Computed values

At the BEEF-vdW level, IrSeBr (No. 59) (at a pressure of 2 GPa) shows a cell volume per atom of 23.7 Å^3/atom. At the G0W0+BSE level, lead metastannate (No. 148) shows a binding energy of the lowest zero-momentum exciton of 0.521 eV, an excitation energy of the lowest-lying bright excitonic state of 4.095 eV and a refractive index at 589 nm including excitonic effects of 2.253.